the reactant complex of the gas-phase ligand exchange Nb((CH3)3CN)(N(CH3)2)3 + Al(CH3)2Cl → Nb((CH3)3CN)(N(CH3)2)2Cl + Al(N(CH3)2)(CH3)2, singlet / PBE0-D3(BJ)//ωB97X-D3(BJ) (remark: not checked against measurements) / H_rel (298 K, separated reactants as zero): -149.7 kJ mol⁻¹
a-Ga-Zn-O (cation ratio Ga:Zn = 5:1), O atom (bonded to 2 Ga and 1 Zn; 3.98 Å from the defect) at an O vacancy (charge 0; the missing O was bonded to 3 Ga; nearest metals Ga at 1.5 Å, Ga at 1.6 Å, Ga at 2.2 Å, Ga at 3.1 Å and Zn at 3.5 Å) / HSE06 on r²SCAN geometries (remark: such values missed their lab check; a learned potential made the glass; the sign means little, as η is near 1) / ¹⁷O C_Q: 4.57 MHz
ferroelectric lithium niobate, Nb-site Au (AuNb) / r²SCAN (remark: the spin is unsure) / unpaired electron count at charge 0: 0.0 / unpaired electron count at charge -2: 0.0 / unpaired electron count at charge -3: 1 / unpaired electron count at charge -4: 0.0 / μ_Au in the PAW sphere at defect charge state q = -3: 0.49 Bohr magnetons
amorphous phase of In-Ga-Zn-O with 3:1:1 cation stoichiometry, Ga atom (bonded to 4 O at 1.81 to 1.91 Å), quenched, defect-free, sample ID 5 / r²SCAN with semicore states (remark: such values missed their lab check; a learned potential made the glass) / ⁷¹Ga quadrupolar coupling constant C_Q: 20.9 MHz
8-formula-unit KTaO3 perovskite supercell with 4 Na substituted for K, one quasi-random cell, stress-free, space group Pmmm, pseudocubic axes a ≤ b ≤ c, single domain at 0 K and fixed strain / DFT-LDA (remark: the same calculation in r2SCAN+rVV10 missed its lab check; a very soft mode makes the permittivity uncertain along one axis; functionals give different space groups; the soft mode is very sensitive to the pseudopotentials) / average static permittivity ⟨ε_s⟩: 324 / zero-frequency relative permittivity along a: 560 / b-axis static dielectric constant: 220 / zero-frequency relative permittivity for E ∥ c: 193
zinc oxide, O-site As (AsO), total magnetization (μB): 1 for q = +2, 2 for q = +1, metastable minimum for q = +2 / HISS (remark: one charge is never the lowest (negative U); a lower electronic state was found; this method missed its lab check) / (2+/1+) CTL above the VBM: 0.69 eV / (2+/1+) CTL below the CBM: 2.77 eV
molybdenum (Im-3m), ordered alloy with Hf on 1 of 16 Mo sites, charge-neutral Mo15Hf cell with Pm-3m symmetry, uniaxial tensile loading along [100], all other stress components relaxed to zero / r²SCAN (remark: not checked against measurements; earlier instabilities weren't tested) / theoretical tensile strength, taken at the first true-stress peak: 29.2 GPa / engineering tensile strain at peak stress: 12.5 % / Δσ_ideal/σ_ideal(pure host): -7.5 %
aluminum nitride, Al-site Ti adjacent to Al-site Hf (TiAl–HfAl), charge -1, spin 3/2, about C1 symmetry, nucleus: Hf with 4 N at 2.02 to 2.15 Å, part of the defect, 2.75 Å from the atom with the most spin / r²SCAN on HSE06 geometries (remark: the ground state is unsure) / Voronoi atomic spin population ρ: 0.477 electrons
gas-phase dissociative ionization e⁻ + YEt2(NH2) → YEt(NH2) + C2H5⁺ + 2 e⁻ / CCSD(T)//ωB97X-D3(BJ) (remark: not checked against measurements) / thermochemical threshold at 0 K: 10.86 eV
cleavage of the Si-H bond of Si(GeH3)3-H (a cluster model of SiGe) by HF with H3O⁺ in aqueous solution, adduct-free direct pathway, 1 M etchant as a preformed complex, 3 added explicit waters / ωB97M-V/C-PCM//B3LYP-D4 (remark: this method missed its lab check) / overall free-energy barrier ΔG‡ (25 °C, largest climb from the reactants or any earlier minimum): 128.2 kJ mol⁻¹ / log10 of the Eyring rate constant per bond (s⁻¹) at 25 °C and 1 M preassociated etchant: -9.7
substitutional Hf at the Si site 1.9 Å below the Co/Si-terminated CoSi2(110) surface / rev-vdW-DF2 / height of Hf relative to the top atomic plane of the clean surface: -1.77 Å / deviation of the hafnium atom from the regular lattice position: 0.10 Å / minimum Hf–Co interatomic distance: 2.40 Å / minimum Hf–Si interatomic distance: 2.73 Å / Bader effective charge of Hf: 1.38 e / maximum displacement of the host atoms: 0.24 Å
regular O atom near the interface of SiO2 on Si0.75Ge0.25(001) strained to Si, 0.3 Å into the Si0.75Ge0.25 from interface 1, total charge +1, reaction: H in a bond of the channel → H on the interface's O / r²SCAN + transition-state theory with a kT/h prefactor (remark: one path at one site in one model; not checked against measurements) / decadic logarithm of the forward rate constant in 1/s, corrected for zero-point energy, at 125 °C: -7.7 / decadic logarithm of the forward rate constant in 1/s, corrected for zero-point energy, at 400 °C: 1.0 / log10 of the reverse-reaction rate per second with zero-point vibrational energy correction, 125 °C: -2.9 / log10 of the reverse-reaction rate per second with zero-point vibrational energy correction, 400 °C: 3.8
amorphous Ga-Zn oxide (Ga:Zn = 1:5), O atom (neighbours Ga at 1.87 Å (which has 4 O), Zn at 1.91 Å (4 O), Zn at 2.02 Å (5 O); 2.56 Å from the defect) at an O vacancy with one H 2.5 Å away (charge -1; as H on metal; the missing O was bonded to 1 Ga and 3 Zn; the metals nearest to the vacant site are Ga at 1.6 Å, Zn at 1.6 Å, Zn at 1.7 Å, Zn at 2.5 Å and Ga at 3.2 Å) / LAK on r²SCAN geometries (remark: such values missed their lab check; a learned potential made the glass; metals trap two of the electrons, and in HSE06 such forms are almost never as stable as charge +1) / ¹⁷O C_Q: 5.13 MHz / asymmetry parameter of the nuclear quadrupole interaction: 0.53
polar orthorhombic (Pca21) HfO2 with Y on 6.25% of the cation sites and Mo on 3.12% of the cation sites, stress-free, one quasi-random Hf29Y2MoO64 cell, uniform polarization reversal with oxygen crossing the cation planes, through Pbcm / r²SCAN+rVV10 / V_TS per cation: 32.59 Å^3 / calculated bandgap energy (at the transition state): 2.19 eV
V_OH defect (one H inside an O vacancy) in amorphous SnO2 / HSE (remark: a learned potential made the glass; not checked against measurements; leaves out levels buried in the valence band; some of its traps are shallow in r2SCAN, and may ionise in a larger cell) / std. dev. over sites of the occupied defect KS level, charge -1: 0.46 eV
amorphous phase of In-Ga-Zn-O with 10:1:1 cation stoichiometry, O atom (bonded to 4 In; 2.63 Å from the defect) at interstitial H (charge -1; as a hydroxyl; nearest metals Zn at 2.5 Å, In at 2.6 Å, In at 2.8 Å, In at 2.9 Å and In at 3.3 Å) / r²SCAN (remark: not checked against measurements; a learned potential made the glass; it may ionize in a larger cell; metals trap two of the electrons, and in HSE06 such forms are almost never as stable as charge +1; without the cell's charged background, about 0.2 eV higher per unit of positive charge; with the core hole its sign may differ) / initial-state oxygen 1s core-electron binding energy minus its mean value in the film without defects: 0.22 eV / initial-state contribution to the O 1s binding energy shift, referenced to the same atom with no defect present: 0.14 eV
Mg3CdTe4 (magnesium cadmium telluride) (P-43m), interstitial Cr (Cr_i), alloy with ordered site occupancies / r²SCAN+rVV10 with HSE06 band edges (remark: a lower state may be missing; spin-orbit coupling matters here, and is left out; less sure for a partly filled d or f shell; the host's gap may be too narrow) / (2+/1+) CTL above the VBM: 0.40 eV / (2+/1+) CTL below the CBM: 2.35 eV / (1+/0) CTL above the VBM: 2.71 eV / (1+/0) CTL below the CBM: 0.04 eV
gas-phase ligand exchange between W(CH3)6 and AlH3 to form WH(CH3)5 and AlH2(CH3) / ωB97X-D3(BJ) (ωB97X-V for some structures) / entropy of the singlet transition state for step 1 of 2 relative to the separated reactants at 298 K and 1 bar: -148.5 J/(mol K) / ZPE correction to the TS enthalpy relative to the isolated reactants (singlet surface, step 1 of 2): 5.3 kJ mol⁻¹
aqueous cleavage of the Si-Si bond of SiHF-Si on an edge of a ten-atom silicon cage capped with H, as on a (100) face (a cluster model of silicon), by HF2⁻ with NH4⁺, associative mechanism, 3 additional explicit waters, preformed etchant complex at 1 mol/L / ωB97M-V/SMD//B3LYP-D4 (remark: this method missed its lab check; no saddle was found, so a constrained structure stands in for it) / ΔE_el(TS2, Si–Si cleavage) vs. separated reactants: 5.4 kJ mol⁻¹
gaseous FeF(CO)2, name: dicarbonylfluoroiron / binary-encounter-Bethe (BEB) theory on G0W0 levels//ωB97X-D3(BJ) (remark: not checked against measurements; a ground state's spin is unsure) / total cross section for ionization by electron impact at 50 eV: 9.40 Å² / total cross section for ionization by electron impact at 70 eV: 10.7 Å² / total cross section for ionization by electron impact at 100 eV: 11.2 Å² / total cross section for ionization by electron impact at 200 eV: 10.0 Å² / total cross section for ionization by electron impact at 500 eV: 6.61 Å² / total cross section for ionization by electron impact at 1000 eV: 4.21 Å²
the reaction RuCp2* → Ru(Cp)* + (Cp)* on Al-terminated RuAl(100) precovered with 5.0 C2H5 per nm², 1.61 nm² cell / rev-vdW-DF2 (remark: a lower path may have been missed; DFT didn't follow the whole path) / Ru-C separation at the saddle point for the dissociating bond: 2.70 Å / imaginary frequency of the transition state (magnitude, rigid slab): 12 1/cm / total net Bader charge of the adsorbed species in the TS geometry: -1.39 e / change in forward activation energy on including zero-point energy: -0.14 eV
β-Si3N4(0001) (6.0 NH2/nm², 6.0 NH/nm²), Cl atom (in Cl2Sb; bonded to Sb; one of 2 alike) of the adsorbed product of the step N-H* + SbCl3 → N-SbCl2* + HCl, adsorbed at an areal density of 0.67/nm² / HSE06 ΔSCF on r²SCAN+rVV10 geometries (remark: its lab check passed, but had no case like this; the product may have lower forms; less sure, as electrons probably drifted into a level that the hole pulls down) / Cl 2p3/2 core-level binding energy (CLBE, from the surface's pre-adsorption vacuum level, aligned to one measured peak): 203.20 eV
3C-SiC (F-43m), F on C's site, net spin 0 μB at charge +3 and 1 μB at charge +2 / HSE (remark: such values missed their lab check) / Franck–Condon shift d_FC in charge state +3, from the geometry of charge state +2: 0.18 eV / Huang–Rhys factor S for relaxation in charge state +3 from the geometry of charge state +2: 2.5 / effective phonon energy ħΩ in charge state +3, along the +3/+2 configuration coordinate: 56 meV / Franck–Condon shift d_FC in charge state +2, from the geometry of charge state +3: 0.16 eV / Huang–Rhys factor S for relaxation in charge state +2 from the geometry of charge state +3: 2.3 / effective phonon energy ħΩ in charge state +2, along the +3/+2 configuration coordinate: 53 meV
V on Ta's site in amorphous Ta39Al14N47, mean over sites / PBEsol on r²SCAN geometries (remark: not checked against measurements; a learned potential made the glass; sites were chosen for an easy hop of the host's atom) / E_bind to an adjacent Ta vacancy (> 0 for attraction): -0.33 eV / E_m (hop into adjacent Ta vacancy): 0.98 eV / excess activation energy of vacancy-mediated hopping over Ta's own (hop barrier difference less vacancy binding): -0.20 eV